{"formula": "zinc-blende BP", "sg": "F-43m", "case": "interstitial W, neutral", "xc": "DFT (r2SCAN)", "remark": "rough, as a distortion around the defect is nearly unstable; its structure depends on the supercell's size", "k_stretch(W–B) for the nearest B [eV/Å²]": 11.7, "W–B stretching force constant for the 2nd to 4th nearest B atoms [eV/Å²]": 10.0, "k_stretch(W–P) for the 3 nearest P atoms [eV/Å²]": 9.4, "bond-stretching force constant k between W and its 4th through 6th closest P atoms [eV/Å²]": 9.1}